Computed values

Formula  Symmetry  Case  Functional  Remark  Result
InSbO4  P21/c  promethium dopant on an indium site, optimal growth conditions for forming the defect  r2SCAN with HSE06 band edges  -  formation energy (charge +1, Fermi level at VBM) 0.50 eV; formation energy (charge 0, Fermi level at VBM) 1.06 eV
Sn7GeO16  Immm  Al on Ge's site, in the growth that favours it most  r2SCAN with HSE06 band edges  further charges may be stable  formation energy (charge 0, Fermi level at VBM) 1.79 eV; formation energy (charge -1, Fermi level at VBM) 2.71 eV